{"compound": "CdZn2S3", "space_group": "Cm", "system": "aluminum replacing cadmium (site 2 of 2), 1/6 substitution", "method": "MACE-MPA-0 (machine-learned potential)", "substitutional energy [eV]": -1.0}
{"compound": "CsNa2TaSe2S2", "space_group": "Fmm2", "method": "DFT (r2SCAN)", "calculated energy band gap [eV]": 2.5}
{"compound": "YScN2", "space_group": "I41/amd", "system": "(001) surface, 7.0 Å film", "method": "HISS", "remark": "doubtful: it includes the strain energy of another functional's geometry", "surface energy [J/m2]": 1.2}
{"compound": "La8PtPd5", "space_group": "I-4", "system": "neutral missing lanthanum atom (next to 3 Pd), supercell of 28 atoms", "method": "DFT (r2SCAN)", "DOS near EF (about ±0.4 eV) [states/eV per atom]": 0.867}
{"compound": "ScHfZr6", "space_group": "Amm2", "system": "neutral Sc interstitial, 32-atom cell, from the pure elements", "method": "DFT (PBEsol)", "E_form [eV]": 2.8}
{"compound": "Mn2Ta2O7", "space_group": "C2/m", "system": "vanadium replacing tantalum, 1/6 substitution", "method": "hybrid DFT (HSE06)", "remark": "not the ground state", "calculated largest Eg near the Fermi energy [eV]": 2.944, "calculated electronic gap between occupied and empty levels [eV]": 2.944, "total magnetization of the cell [μ_B]": 30, "maximum spin magnetic moment on a single atom [μ_B]": 4.389}
{"compound": "(10-10)-oriented Hf3Co2Zn3 surface", "space_group": "P-62m", "system": "thickness t = 5.8 Å", "method": "hybrid DFT (HSE06)", "WF [eV]": 3.8}
{"compound": "LaCuHf2N4", "space_group": "Cmcm", "system": "Sr substituting for La, 1 in 6", "method": "vdW-DF-C09", "remark": "doubtful: it includes the strain energy of another functional's geometry", "substitutional energy [eV]": 1.5}
{"compound": "ZrRhZnIn", "space_group": "F-43m", "system": "tantalum replacing zirconium, 1/8 substitution", "method": "MACE-MPA-0 (machine-learned potential)", "substitutional energy [eV]": 1.3}
{"compound": "Ba2Au4AlGe3", "space_group": "P-4m2", "system": "strontium replacing barium, dopant: Sr, 12.5%", "method": "DFT (r2SCAN)", "DOS near EF (about ±0.4 eV) [states/eV per atom]": 0.416}
{"compound": "(0 1 0)-oriented Tl2PdHgCl6 surface", "space_group": "C2/m", "system": "thickness t = 10.2 Å", "method": "rSCAN", "calculated smallest valence-to-conduction band gap at the same k-point [eV]": 1.690}
{"compound": "L12 TiPt3", "space_group": "Pm-3m", "system": "Cr substituting for Ti, 1 in 8", "method": "hybrid DFT (HSE06)", "spin polarization around the Fermi energy [%]": 26.00, "total magnetization of the cell [μ_B]": 4.023, "maximum spin magnetic moment on a single atom [μ_B]": 3.833}
{"compound": "RbBeI3", "space_group": "C2/m", "method": "hybrid DFT (HSE06)", "calculated smallest valence-to-conduction band gap at the same k-point [eV]": 4.978}
{"compound": "Ca5Ag4Zn", "space_group": "P4/mmm", "system": "(101) surface, 10.7 Å film", "method": "HSEsol", "calculated energy band gap [eV]": 0.0}
{"compound": "(0 1 0)-oriented La2YScO6 surface", "space_group": "P2_1/c", "system": "thickness t = 8.9 Å", "method": "DFT (r2SCAN)", "electron affinity (EA) [eV]": 1.8}
{"compound": "MnFeSi", "space_group": "P-62m", "method": "DFT (r2SCAN)", "heat of formation [eV atom⁻¹]": -0.4}